First-principles data

Compound  Space group  Case  Theory  Remark  Result  experimental value
Co2NiAl6  P-3m1  -  PBEsol  -  mean density of states in a window of roughly ±0.2 eV centred on EF 0.589 states/eV per atom  -
TaBiSe4  P-6m2  (0001) in-plane biaxial strain of +1.5%  PBE+D3(BJ)  -  mean density of states in a window of roughly ±0.2 eV centred on EF 0.767 states/eV per atom; strain energy 3.968 meV/atom; average in-plane stress (tensile positive) 1.763 GPa  -
Al3Cu2Ag  P2/m  -  LDA  -  mean density of states in a window of roughly ±0.2 eV centred on EF 0.317 states/eV per atom  -
ScTaMo2  P2/m  -2% biaxial strain in the (001) plane  PBE  -  mean density of states in a window of roughly ±0.2 eV centred on EF 0.898 states/eV per atom; average Fermi velocity 4.322 10⁵ m/s; strain energy 12.20 meV/atom; average in-plane stress (tensile positive) -5.619 GPa  -
Pd3TaTi2Ge3  Amm2  -  r2SCAN  -  mean density of states in a window of roughly ±0.2 eV centred on EF 0.447 states/eV per atom  -
GaCoW2  Fm-3m  -  PBE  doubtful  mean density of states in a window of roughly ±0.2 eV centred on EF 0.944 states/eV per atom; average Fermi velocity 3.368 10⁵ m/s; maximum atom-resolved spin moment 1.089 μB  -
Al2GaScSb4  P4/mmm  -  r2SCAN  -  mean density of states in a window of roughly ±0.2 eV centred on EF 0.458 states/eV per atom; arithmetic mean of the Voigt and Reuss shear moduli 18.54 GPa; Young's modulus (Voigt–Reuss–Hill average) 50.59 GPa; single-crystal elastic constant C11 100.2 GPa; single-crystal elastic constant C12 69.10 GPa; single-crystal elastic constant C13 35.30 GPa  -
MoNbN2  P-3m1  under 5 GPa pressure  SCAN  -  mean density of states in a window of roughly ±0.2 eV centred on EF 0.385 states/eV per atom; average Fermi velocity 6.256 10⁵ m/s  -
V2S2SeTe  P3m1  on the lattice of Mo2S2SeTe  PBE  -  mean density of states in a window of roughly ±0.2 eV centred on EF 0.516 states/eV per atom; spin polarization near EF -63.06 %; maximum atom-resolved spin moment 1.273 μB  -
chromium nitride  P63/mmc  in the MoN lattice  PBEsol  -  mean density of states in a window of roughly ±0.2 eV centred on EF 0.985 states/eV per atom; spin polarization near EF 5.39 %; maximum atom-resolved spin moment 0.238 μB  unstrained CrN (phase not stated): ordered moment = 2.4 μB (for Cr, 77 K)
W2Mo  P-3m1  in the TiW2 lattice  PBEsol  -  mean density of states in a window of roughly ±0.2 eV centred on EF 0.491 states/eV per atom; average Fermi velocity 8.035 10⁵ m/s; direction-averaged Drude plasma frequency 7.911 eV; intraband plasma energy for polarisation parallel to the basal plane 7.885 eV; Drude plasma energy ħω_p along the c axis 7.963 eV; orientationally averaged ρλ figure of merit 7.395 10⁻¹⁶ Ω m²  -
NiRuGe2  P21  -  PBE  doubtful  mean density of states in a window of roughly ±0.2 eV centred on EF 0.192 states/eV per atom  -
In2LuSi  P4/mmm  -  revTPSS  doubtful  mean density of states in a window of roughly ±0.2 eV centred on EF 0.370 states/eV per atom  -
SnMoTe4  P-6m2  in the MoVTe4 lattice  r2SCAN  -  mean density of states in a window of roughly ±0.2 eV centred on EF 0.371 states/eV per atom  -
ZnGeSi2P4  I-4  -  RPBE  -  mean density of states in a window of roughly ±0.2 eV centred on EF 0.235 states/eV per atom  -
InGaAsBi  Cm  in the InGaAsSb lattice  PBEsol  doubtful  mean density of states in a window of roughly ±0.2 eV centred on EF 0.052 states/eV per atom  -
vacancy-ordered double perovskite Rb2WCl6  Fm-3m  -2% biaxial strain in the (111) plane  optB86b-vdW  -  mean density of states in a window of roughly ±0.2 eV centred on EF 1.118 states/eV per atom  -
Al4Ba  I4/mmm  under 4 GPa pressure  PBE+SOC  -  mean density of states in a window of roughly ±0.2 eV centred on EF 0.254 states/eV per atom  -
FePd  R-3m  -  r2SCAN  -  mean density of states in a window of roughly ±0.2 eV centred on EF 0.782 states/eV per atom; average Fermi velocity 4.226 10⁵ m/s; spin polarization near EF -67.39 %; maximum atom-resolved spin moment 3.105 μB  FePd (CuAu type, P4/mmm): ordered moment = 2.9 μB (for Fe, ordered state)
CoFeVGe  F-43m  ε_[111] = -2.25%, uniaxial  PBEsol  -  mean density of states in a window of roughly ±0.2 eV centred on EF 0.530 states/eV per atom; average Fermi velocity 1.866 10⁵ m/s; spin polarization near EF 78.09 %; maximum atom-resolved spin moment 1.095 μB  -
ordered Hf0.5Ti0.5Si2  Amm2  -  LAK  -  mean density of states in a window of roughly ±0.2 eV centred on EF 0.204 states/eV per atom  -
rock-salt silicon carbide  -  -  rSCAN  -  mean density of states in a window of roughly ±0.2 eV centred on EF 0.099 states/eV per atom; energy difference ΔE with respect to the zincblende phase 823.0 meV/atom  -
Li2CdPd  Fm-3m  on the lattice of Li2CdPb  PBE  -  mean density of states in a window of roughly ±0.2 eV centred on EF 0.334 states/eV per atom; average Fermi velocity 8.490 10⁵ m/s  -
α-zirconium monosilicide  -  (001) in-plane biaxial strain of -0.8%  PBEsol  -  mean density of states in a window of roughly ±0.2 eV centred on EF 0.261 states/eV per atom; strain energy 2.356 meV/atom; average in-plane stress (tensile positive) -2.697 GPa  -